## Heusler Co2MnGa (space group Fm-3m), Mg substituting for Mn, 1 in 8
DFT (r2SCAN) results
unit cell dimension a: 5.698 Å
avg. dopant–NN distance (8 neighbors): 2.513 Å
change in average atomic volume: 1.072 %

## monoclinic SnMn$_{2}$Sr$_{2}$O$_{8}$(1 1 0) surface (space group C2/m), 5.2 Å film
HISS results
remark: doubtful: the result may have an error that comes from the set-up or the analysis
maximum site-projected spin moment: 2.597 Bohr magnetons